Computed values

Q: What does DFT (r2SCAN) give for hexagonal Hf$_{3}$Ni$_{2}$Cu$_{4}$ (space group P$\bar{6}$2m, No. 189)?
A: The nearest neighbours (Cu–Cu) is 2.41 Å, the nearest neighbours (Ni–Cu) is 2.53 Å and the nearest neighbours (Hf–Ni) is 2.63 Å.

Task: estimate the r2SCAN+rVV10 result for triclinic C$_{12}$H$_{7}$NO$_{3}$ (space group P$\bar{1}$, No. 2).
Answer: nearest neighbours (C–H) 1.08 Å, nearest neighbours (O–N) 1.23 Å, nearest neighbours (C–C) 1.37 Å and nearest neighbours (C–O) 1.37 Å

Task: estimate the DFT (r2SCAN) result for rhombohedral Cs$_{2}$AlPu$_{3}$O$_{12}$ (space group R$\bar{3}$m, No. 166).
Answer: nearest neighbours (Al–O) 1.90 Å, nearest neighbours (Pu–O) 1.91 Å and nearest neighbours (Cs–O) 3.23 Å

Q: What does r2SCAN+rVV10 give for monoclinic Tl$_{3}$Pu$_{2}$TiTe$_{6}$ (space group C2/m, No. 12)?
A: The nearest neighbours (Ti–Te) is 2.87 Å, the nearest neighbours (Pu–Te) is 3.12 Å and the nearest neighbours (Tl–Te) is 3.38 Å.

Task: estimate the DFT (r2SCAN) result for tetragonal Hf$_{2}$ZrPt (space group P4/mmm, No. 123).
Answer: nearest neighbours (Hf–Pt) 2.86 Å and nearest neighbours (Hf–Zr) 3.11 Å

Task: estimate the DFT (r2SCAN) result for orthorhombic HfZrGe$_{2}$ (space group Pmc2$_{1}$, No. 26).
Answer: nearest neighbours (Ge–Ge) 2.65 Å, nearest neighbours (Zr–Ge) 2.72 Å and nearest neighbours (Hf–Ge) 2.73 Å

Task: estimate the DFT (r2SCAN) result for BaSn(OH)6 (space group P21/c).
Answer: nearest neighbours (O–H) 0.96 Å, nearest neighbours (Sn–O) 2.04 Å and nearest neighbours (Ba–O) 2.71 Å

Q: What does DFT (r2SCAN) give for monoclinic Ca$_{3}$La$_{2}$Au$_{4}$ (space group P2$_{1}$/c, No. 14)?
A: The nearest neighbours (Au–Au) is 2.95 Å, the nearest neighbours (Ca–Au) is 3.02 Å and the nearest neighbours (La–Au) is 3.14 Å.

Task: estimate the r2SCAN+rVV10 result for Tl2PtI4 (space group P4/mmm).
Answer: nearest neighbours (Pt–I) 2.62 Å and nearest neighbours (Tl–I) 3.57 Å

Q: What does DFT (r2SCAN) give for monoclinic ZrTi$_{2}$Ni$_{4}$As$_{4}$ (space group Pm, No. 6)?
A: The nearest neighbours (Ni–As) is 2.33 Å, the nearest neighbours (Ti–As) is 2.49 Å and the nearest neighbours (Zr–As) is 2.69 Å.

Q: What does r2SCAN+rVV10 give for monoclinic K$_{2}$Cu$_{2}$PaSe$_{4}$ (space group C2/m, No. 12)?
A: The nearest neighbours (Cu–Se) is 2.46 Å, the nearest neighbours (Pa–Se) is 2.86 Å and the nearest neighbours (K–Se) is 3.26 Å.

Q: What does r2SCAN+U give for monoclinic RbNiTc$_{2}$O$_{8}$ (space group C2/m, No. 12)?
A: The nearest neighbours (Tc–O) is 1.72 Å, the nearest neighbours (Ni–O) is 2.00 Å and the nearest neighbours (Rb–O) is 2.95 Å.

Task: estimate the r2SCAN+rVV10 result for triclinic C$_{5}$H$_{5}$F$_{5}$O$_{2}$Zn (space group P$\bar{1}$, No. 2).
Answer: nearest neighbours (H–C) 1.09 Å, nearest neighbours (C–O) 1.24 Å, nearest neighbours (C–F) 1.33 Å and nearest neighbours (Zn–C) 1.94 Å

Q: What does r2SCAN+U give for monoclinic LiTl$_{2}$NpCl$_{6}$ (space group P2$_{1}$/c, No. 14)?
A: The nearest neighbours (Li–Cl) is 2.58 Å, the nearest neighbours (Np–Cl) is 2.74 Å and the nearest neighbours (Tl–Cl) is 3.22 Å.

Q: What does r2SCAN+rVV10 give for monoclinic Tl$_{5}$Rh$_{2}$Cl$_{12}$ (space group C2/m, No. 12)?
A: The nearest neighbours (Rh–Cl) is 2.33 Å and the nearest neighbours (Tl–Cl) is 2.65 Å.

Task: estimate the r2SCAN+rVV10 result for tetragonal FrAuI$_{3}$ (space group I4/mmm, No. 139).
Answer: nearest neighbours (Au–I) 2.62 Å and nearest neighbours (Fr–I) 4.14 Å